Calculated properties

* In2AlAsSb2 (Imm2): DFT (r2SCAN) cell volume per atom 30.7 Å3/atom
* osbornite (TiN): DFT-PBE lattice parameter a 4.247 Å, density 5.364 g/cm³, mean nearest-neighbor separation 2.124 Å, shortest Ti–neighbor distance in the first coordination shell 2.124 Å, longest Ti bond length in the first coordination shell 2.124 Å [measured: a = 4.22 Å, density = 5.43 g/cm³ (theoretical (fully dense) value)]
* ordered MoS$_{1.5}$Te$_{0.5}$ (Imm2, orthorhombic): vdW-DF-cx (remark: doubtful: the gap is so narrow that the bands may be inverted) hole effective mass m$_{h}$* harmonically averaged over directions 2.264 mₑ
* ordered Ge$_{1.5}$SnSi$_{0.5}$N$_{4}$ (Pm, monoclinic), +2% [100] uniaxial strain: PBEsol+D3(BJ) (remark: doubtful) hole effective mass m$_{h}$* harmonically averaged over directions 3.759 mₑ